Calculated properties

With rVV10, we obtain for monoclinic ordered Ga2Te2.5Se0.5 (Cm) a heat of formation of -0.22 eV atom⁻¹.

With hybrid DFT (HSE06), we obtain for monoclinic C3 Mo1 W2 (Cm) a heat of formation of -0.21 eV atom⁻¹.

With DFT-PBEsol, we obtain for Ca3STe2 (P-3m1) a heat of formation of -1.80 eV atom⁻¹.

With SevenNet-0 (machine-learned potential), we obtain for orthorhombic Ba1 Ge4 Pd2 Si2 Sr1 (Amm2) a heat of formation of -0.56 eV atom⁻¹.